Calculated properties

## cubic FeIrTi₂(110) (Fm3̄m), 4.3 Å film
GGA-PBEsol results
average DOS within approximately ±0.2 eV of the Fermi level: 0.899 states/eV per atom
max. atomic spin moment ms: 0.000 μB

## orthorhombic Ag₄Ge₃SnSr₂ (C222), Ag-site Pb (Pb_Ag) (site 1 of 3), 1 in 12
r²SCAN results
average DOS within approximately ±0.4 eV of the Fermi level: 0.348 states/eV per atom

## monoclinic CdNaO₂Rb(001) (C2/c), 7.2 Å film
r2SCAN+D3(BJ)-ATM results
E_surf: 0.66 J/m^2

## tetragonal Mg₄Sn₃Zn(110) (P4/mmm), 11.3 Å film
GGA-PBEsol results
E_surf: 0.64 J/m^2

## L12 NbRu₃, Ru-site Ni (Ni_Ru), 1 in 24
HSE results
substitution energy: -0.12 eV

## Ta2NbSiC4 (P3m1), (11-20) surface, 4.9 Å film
r²SCAN results
mean nearest-neighbour distance: 1.945 Å
slab thickness between the outermost nuclei: 3.547 Å
shortest nearest-neighbor distance: 1.807 Å

## In8TeS2Se5 (Pm), sheet, 2 layers
rVV10 results
energy of cleavage: 0.34 J/m^2

## D019 Ti3In (P63/mmc), Y substituting for In, 1 in 6
r²SCAN results
average DOS within approximately ±0.4 eV of the Fermi level: 1.135 states/eV per atom

## monoclinic Cd₄MgSeTe₄ (Cm), Te-site Br (Br_Te) (site 1 of 4), 1 in 12
HSE results
calculated largest gap near EF: 1.591 eV
calculated highest occupied to lowest unoccupied eigenvalue gap: 0.000 eV

## orthorhombic Ag₅NiPt₂ (Cmmm)
PBEsol+SOC results
average DOS within approximately ±0.4 eV of the Fermi level: 0.838 states/eV per atom
max. atomic spin moment ms: 0.345 μB
largest orbital moment magnitude on any atom: 0.049 μB

## Ti (P6/mmm), Pt substituting for Ti (14-fold site), 1 in 36
SG4 results
average DOS within approximately ±0.4 eV of the Fermi level: 1.200 states/eV per atom

## hexagonal AsCeNi (P6̄m2), As-site Al (Al_As), 1 in 8
HSE results
remark: doubtful: it includes the strain energy of another functional's geometry
substitution energy: 1.83 eV

## hexagonal La₃Mg₃PdPt₂ (P6̄2m)
PET-MAD-S 1.6 (machine-learned potential) results
formation energy from the elements: -0.88 eV/atom

## monoclinic BiLaO₄(001) (C2/c), 8.3 Å film
r²SCAN results
calculated bandgap energy: 1.20 eV

## rhombohedral Ta₃W(0001) (R3̄m), 4.7 Å film
GGA-PBEsol results
work function: 3.75 eV

## triclinic Ga₂MgSe₂Te₂ (P1)
TASK results
reciprocal of the direction-averaged inverse hole effective mass: 0.699 mₑ

## Co2Ni3Si10 (I4/mmm), Sb substituting for Si (site 3 of 3), 5% Sb
vdW-DF2 results
average DOS within approximately ±0.4 eV of the Fermi level: 0.302 states/eV per atom

## monoclinic Br₅SbSr₄ (C2/m)
GGA-PBEsol results
CBM effective mass: 0.44 mₑ

## rhombohedral CuGePS(112̄0) (R3m), 9.3 Å film
HISS results
calculated bandgap energy: 1.19 eV

## monoclinic Se₁₀SnZr₄ (C2/m), isolated sheet, 1 layer
BEEF-vdW results
IP: 6.00 eV

## hexagonal PtSc₆Te₂ (P6̄2m)
LDA results
remark: doubtful: it includes the strain energy of another functional's geometry
formation energy from the elements: -0.93 eV/atom

## B₂LaRu₂, (010)-oriented slab, about 9 Å thick
HSE results
calculated bandgap energy: 0.00 eV

## monoclinic C₃Hf₂V₂ (C2/m), Hf-site Y (Y_Hf), 1 in 10
PET-MAD-S 1.6 (machine-learned potential) results
substitution energy: 1.27 eV

## tetragonal RhY₃Zn₂ (P4/mmm), Rh-site Co (Co_Rh), 1 in 4
GGA-PBEsol results
average DOS within approximately ±0.4 eV of the Fermi level: 0.736 states/eV per atom
spin polarisation in the vicinity of the Fermi level: -1.02 %
M_tot per cell: 0.112 μB
max. atomic spin moment ms: 0.202 μB